Simulation summary

| formula | symmetry | system | method | remark | ΔE_sub [eV] |
|---|---|---|---|---|---|
| monoclinic InTaO4 | - | In-site Y, sublattice concentration 1/4 | vdW-DF3-opt1 | - | -5.4 |
| wurtzite MgTe | - | Mg-site Rh, sublattice concentration 1/18 | r2SCAN+D3(BJ) | - | 3.4 |
| chalcopyrite AgAlSe2 | - | Se-site Te, sublattice concentration 1/16 | SevenNet-l3i5 (machine-learned potential) | - | 0.6 |
| stannite Cu2ZnGeS4 | I-42m | W substituting for Cu, 1 in 8 | HSE06 | doubtful: it includes the strain energy of another functional's geometry | 4.4 |
| hafnium cobalt germanide Hf4Co7Ge6 | Im-3m | Hf-site Zr, sublattice concentration 1/8 | vdW-DF-cx | doubtful: it includes the strain energy of another functional's geometry | -0.1 |
| calcium rhodium palladium nitride Ca2RhPdN | P4/mmm | N-site C, sublattice concentration 1/6 | PBEsol | - | 1.8 |
| Mg2Si2P3As | C2 | P-site Sb (site 2 of 2), sublattice concentration 1/12 | LDA | doubtful: it includes the strain energy of another functional's geometry | 1.1 |
| strontium silicide SrSi2 | R-3m | Sr-site Ba, sublattice concentration 1/8 | PBEsol | - | 0.2 |
| Rb2PdI2Br4 | I4/mmm | Br-site Se, sublattice concentration 1/16 | r²SCAN | doubtful | 1.3 |
| intermetallic Au4In7Bi | P-43m | In-site Zn (site 1 of 3), sublattice concentration 1/14 | r2SCAN+SOC | doubtful: it includes the strain energy of another functional's geometry | 0.3 |
| B11 TiAu | - | Ti-site Mg, sublattice concentration 1/16 | PBEsol | - | 0.8 |
| intermetallic CoNi2Ga6 | P-3m1 | Ni-site Li, sublattice concentration 1/8 | r2SCAN+rVV10 | doubtful | 1.1 |
| Rb2PoBr6 | Fm-3m | Po-site In, sublattice concentration 1/4 | LDA | doubtful: it includes the strain energy of another functional's geometry | -0.6 |
| Ta3AlC2 MAX phase | - | Ta-site vanadium (3-fold site), sublattice concentration 1/24 | PBEsol | - | 0.3 |
| intermetallic Mg2YPd5 | I4/mmm | Mg-site In, sublattice concentration 1/8 | PET-OMAD-S (machine-learned potential) | - | 0.1 |
| Cd3HgSeTe3 | P3m1 | Te-site Sb (next to 4 Cd), sublattice concentration 1/12 | PBEsol+D3 | doubtful: it includes the strain energy of another functional's geometry | 1.4 |